DFT results

Task: estimate the DFT-r2SCAN result for scheelite-type LuVO4 [I41/a] (+1.6% uniaxial strain along [100]) (remark: doubtful).
Answer: reciprocal of the direction-averaged inverse hole effective mass 2.062 m0

Q: What does DFT-r2SCAN give for Cd2Nb2O7 [C2/m] (remark: doubtful)?
A: The reciprocal of the direction-averaged inverse hole effective mass is 1.913 m0.